{"compound": "Mg3Pt4Ga", "space_group": "P4/mmm", "method": "GGA-PBEsol", "energy of formation [eV/atom]": -0.8}
{"compound": "W2Zr3", "space_group": "I4/mmm, no. 139", "method": "PET-MAD-S 1.6 (machine-learned potential)", "shear modulus (Hill average) [GPa]": 15.31, "Young's modulus (Hill average) [GPa]": 43.59, "elastic constant C11 [GPa]": 113.3, "elastic constant C12 [GPa]": 104.4, "elastic constant C13 [GPa]": 73.31, "elastic constant C33 [GPa]": 131.4}
{"compound": "Ba2Cl2PTl", "space_group": "P-6m2, no. 187", "method": "r²SCAN", "lowest optical phonon at the zone centre (negative if imaginary) [cm⁻¹]": 25.77}
{"compound": "NiO4W", "space_group": "P2/c, no. 13", "system": "+2% equibiaxial strain in (010)", "method": "r²SCAN", "longest distance from O to its first shell of neighbours [Å]": 2.116, "strain normal to the (010) plane [%]": -1.767}
{"compound": "Ca2IrNi3P4", "space_group": "P-4m2, no. 115", "system": "P = 8 GPa", "method": "r²SCAN+SOC", "computed band gap [eV]": 0.0}
{"compound": "Ti2FeCu", "space_group": "P4/mmm", "method": "GGA-PBEsol", "energy of formation [eV/atom]": -0.2}
{"compound": "CrRh", "space_group": "Pm-3m", "method": "GGA-PBEsol", "volume [Å³/atom]": 13}
{"compound": "Nb2Ta9", "space_group": "C2/m, no. 12", "method": "PET-OMAD-S (machine-learned potential)", "volume [Å³/atom]": 18}
{"compound": "AuMg2Zr", "space_group": "I4/mmm, no. 139", "method": "GGA-PBEsol", "volume [Å³/atom]": 20}
{"compound": "Cu2Co2TeO6", "space_group": "C2/m", "method": "MACE-MPA-0 (machine-learned potential)", "remark": "without LO-TO splitting", "top optical phonon [cm-1]": 589}
{"compound": "AlAsIn3P2Sb", "space_group": "Ima2, no. 46", "method": "HSE06", "computed smallest direct gap [eV]": 0.748}
{"compound": "Al3Pt2", "space_group": "P6_3/mmc, no. 194", "system": "P = 6 GPa", "method": "LAK", "density of states within about 0.2 eV of the Fermi level [states/eV per atom]": 0.377}
{"compound": "CdLaPS", "space_group": "R-3m, no. 166", "method": "SevenNet-l3i5 (machine-learned potential)", "volume [Å³/atom]": 25}
{"compound": "VPd7", "space_group": "I4/mmm", "system": "+3% biaxial strain in the (110) plane", "method": "PET-MAD-S 1.6 (machine-learned potential)", "volume [Å³/atom]": 15}
{"compound": "HfNbPt2Se8", "space_group": "C2/m, no. 12", "method": "rVV10", "bulk modulus [GPa]": 42}
{"compound": "Se3Sn4Ta4Te", "space_group": "I4mm, no. 107", "system": "+1% equibiaxial strain in (001)", "method": "HSE06+D3(BJ)", "volume [Å³/atom]": 22}